Computed values

compound; system; functional; remark; result
hydroxylated m-HfO2(001) with 7.6 bridging OH per nm²; "reaction O-H* + O-Zr(NMe2)3* → (O)2Zr(NMe2)2* + HNMe2 (later ligand exchange; following O-H* + Zr(NMe2)4 → O-Zr(NMe2)3* + HNMe2; the grafted Zr is bonded to two O and one OH of the surface), 1.06 nm² cell"; r2SCAN+rVV10; not checked against measurements; "reaction energy to the separated products 0.53 eV; reaction energy to the bound products, pre-desorption -0.73 eV; desorption energy of the gas-phase product 1.26 eV"
CF3CHO(a) → CF3CO(a) + H(a) on the Ir(100) facet; -; RPBE//rev-vdW-DF2; not checked against measurements; reaction energy E_rxn, non-interacting separate adsorbates -0.84 eV